Computed values

Calculations on the vacancy-ordered double perovskite Cs<sub>2</sub>WCl<sub>6</sub> (111) surface (18.3 Å film) with MACE-MPA-0 (machine-learned potential) yield a surface energy of 0.07 J/m².
Calculations on the rhombohedral ordered SrClBr<sub>0.5</sub>I<sub>0.5</sub> (11-20) surface (No. 160) (7.2 Å film) with PET-MAD-S 1.6 (machine-learned potential) yield a surface energy of 0.34 J/m².
Calculations on the hexagonal tungsten molybdenum carbide WMo<sub>2</sub>C<sub>3</sub> (11-20) surface (No. 187) (8.6 Å film) with MACE-MPA-0 (machine-learned potential) yield a surface energy of 3.55 J/m².
With r2SCAN, we obtain for the tetragonal magnesium manganese germanide MgMnGe (001) surface (No. 129) (19.3 Å film) (remark: doubtful: it includes the strain energy of another functional's geometry) a surface energy of 0.87 J/m².
Calculations on a (110)-oriented surface of cubic RuCuAl intermetallic (No. 216) (4.0 Å film) with PBEsol yield a surface energy of 1.45 J/m².
With vdW-DF, we obtain for the trigonal AlBN<sub>2</sub> (11-20) surface (No. 156) (8.6 Å film) (remark: doubtful: it includes the strain energy of another functional's geometry) a surface energy of 1.17 J/m².
Calculations on the rhombohedral perovskite CsGeBr<sub>3</sub> (11-20) surface (12.0 Å film) with PBE yield a surface energy of 0.05 J/m².
With PBE, we obtain for the rhombohedral titanium niobium carbide TiNbC<sub>2</sub> (10-10) surface (No. 166) (3.6 Å film) (remark: doubtful: it includes the strain energy of another functional's geometry) a surface energy of 2.78 J/m².